At the transition-state theory on r2SCAN+rVV10 level, the reaction O-H* + Ru(EtCp)2 → O-Ru(EtCp)* + EtCpH (Ru(EtCp)2 = bis(ethylcyclopentadienyl)ruthenium) at a full inhibitor layer of (dimethylamino)trimethylsilane (bound by SiMe3(NMe2) + H* → SiC3H9* + C2H7N; 2.5 per nm²) on SiO2(101) (α-cristobalite, 4.9 single SiOH/nm²) (surface cell area 1.63 nm², p = 10 Pa) (remark: not checked against measurements; a higher saddle may lie on the way; with estimated vibrations) shows an E_a(from adsorbed state, 250 °C) in the Arrhenius rate law of 3.70 eV, a log10(A / s⁻¹) for the reaction from the adsorbed state at 250 °C of 11.1, a log10(k/s⁻¹) from the adsorbed state at 250 °C of -24.6, a log10(k_rev/s⁻¹) at 250 °C of 6.3 and a log10 of the reaction probability at 250 °C of -37.8.